First-principles data

Compound; Symmetry; Case; Method; Computed lowest direct band-gap energy E_dir [eV]
sodium silver bromide NaAg4Br5; I4/mmm; (001) plane strained biaxially by -0.8%; optB88-vdW; 2.197
Ba2SeTe; R-3m; in the Pb2SeTe lattice; hybrid DFT (HSE06); 1.988
magnesium zinc selenide MgZnSe2; P-4m2; strained +1.5% in shear between [100] and [001]; DD-r²SCANH; 3.382
barium strontium gold phosphide BaSrAuP; F-43m; -; hybrid DFT (HSE06); 1.359